First-principles data

tetragonal MnFeS<sub>2</sub> in P-4m2, no. 115, -1% equibiaxial strain in (001); rev-vdW-DF2+SOC (remark: not the ground state; doubtful: the run may have ended in a false, metastable or unconverged electronic or spin state); density of states within about 0.2 eV of the Fermi energy 1.162 states/eV per atom; highest spin magnetic moment among all atomic sites 1.024 Bohr magnetons; largest orbital moment magnitude on any atom 0.021 Bohr magnetons
orthorhombic Ba<sub>2</sub>CuP<sub>2</sub> in Cmc2<sub>1</sub>, no. 36; MS-B86bl; density of states within about 0.2 eV of the Fermi energy 0.583 states/eV per atom
Te2Se in P-3m1; r2SCAN+D3(BJ) (remark: doubtful); density of states within about 0.2 eV of the Fermi energy 0.240 states/eV per atom
tetragonal Cu<sub>4</sub>InSn<sub>2</sub>Sb in I4/mmm, no. 139; WC; density of states within about 0.2 eV of the Fermi energy 0.442 states/eV per atom